Calculated properties

At the r2SCAN level, K3MoF6 (111) (space group Ia-3, cubic) shows a VBM depth below vacuum of 3.44 eV.

According to r2SCAN, Mn6Ge (space group P21/m) has a bulk modulus K of 79 GPa.

At the r2SCAN level, TaB (001) (space group Pnma, orthorhombic) shows a surface energy γ of 3.55 J/m².

At the r2SCANh level, Ag2WSe4 (space group I-42m, tetragonal) shows a volume per atom of 28.4 A^3/atom.

At the r2SCAN level, Sc2Co5NiB (space group I4mm, tetragonal) shows a crystal density of 7.16 g/cm3, a crystal binding energy relative to isolated atoms of 4.97 eV/atom and an electronic density of states at the Fermi level N(EF) of 0.614 per eV per atom.

At the r2SCAN level, β-Ta (111) (space group P4_2/mnm, tetragonal) shows a surface energy γ of 2.83 J/m². When Ta (bcc, Im-3m) is measured, the mean surface energy is 2.8 J/m².

According to r2SCAN, LuPt3Be2 (space group P6/mmm) has a volume per atom of 14.6 A^3/atom.

According to r2SCAN+U, Ti4W6O25 (space group Cmcm, orthorhombic) has a shear modulus G of 34 GPa and a Young's modulus of 90 GPa.

At the HSE06 level, tetragonal chalcocite (Cu2S) shows a calculated Eg^dir of 1.88 eV. Experiment gives Cu2S (γ) a smallest direct gap of 1.83 eV (film, 300 K, transmission and reflection).

According to r2SCAN, KGd(CO3)2 (space group Pmc2_1, orthorhombic) has a bulk modulus K of 61 GPa.

At the r2SCAN+rVV10 level, Bi3SbSe4S4 (010) (space group Cm, monoclinic) shows a surface energy γ of 0.53 J/m².

At the r2SCAN+rVV10, for its lowest face level, Na3Cu26 (space group P4/mmm, tetragonal) shows an E_surf of 0.29 J/m² and an electron work function of 2.80 eV.

At the r2SCAN level, Hf2V3Re (10-12) (space group P6_3/mmc, hexagonal) shows a vacuum work function of 3.52 eV.

At the r2SCAN+rVV10 level, K2SbAs (space group P21/c) shows a ΔEf of -0.58 eV/atom.

According to RPBE, Ti6CCl14 (010) (space group Cmce, orthorhombic) (remark: relaxed again to a b axis 26% longer than its try's) has a hydrogen adsorption energy calculated with the RPBE functional of 1.55 eV.

According to r2SCAN+rVV10, In4GaTe5 (001) (space group Cmcm, orthorhombic) has a VBM depth below vacuum of 5.29 eV.

At the r2SCAN+rVV10 level, NaAl3Ge (space group P4/nmm, tetragonal) shows a crystal density of 3.13 g/cm3, an E_hull (compound itself excluded from the hull) of 48 meV/atom, a crystal binding energy relative to isolated atoms of 3.39 eV/atom and an electronic density of states at the Fermi level N(EF) of 0.27 per eV per atom.

According to r2SCAN+U, VP2O7 (space group P21) has a crystal density of 2.97 g/cm3 and an E_hull (compound itself excluded from the hull) of -11 meV/atom.

At the r2SCAN level, CsScF4 (space group Ama2, orthorhombic) shows a crystal density of 3.67 g/cm3, an E_hull (compound itself excluded from the hull) of 14 meV/atom and a crystal binding energy relative to isolated atoms of 5.26 eV/atom.

According to r2SCAN, Lu5Ir4Ge10 (space group P4/mbm, tetragonal) has a net spin moment of 0.00 Bohr magnetons per atom.

At the HSE06 level, Hf3TiB8O20 (space group P1, triclinic) shows a calculated Eg^dir of 4.07 eV and a calculated electronic band gap Eg with SOC included of 4.02 eV.

At the r2SCAN level, MnFe3CoAs4 (space group Cm) shows a volume per atom of 15.5 A^3/atom.

At the r2SCAN level, Sr5Bi3 (space group P6_3/mcm, hexagonal) shows a volume per atom of 38.6 A^3/atom.

According to r2SCAN, TlTi2CO2 (space group P6_3/mmc, hexagonal) has a volume per atom of 12.8 A^3/atom.